According to r2SCAN+rVV10, ZnMe2 adsorbed on β-Si3N4(0001) with 6.0 NH2 and 6.0 NH per nm² (coverage 0.67 per nm², intact) has a shortest bond from adsorbate Zn to surface N of 2.20 Å and a largest change in Zn-C bond length on adsorption of 0.051 Å.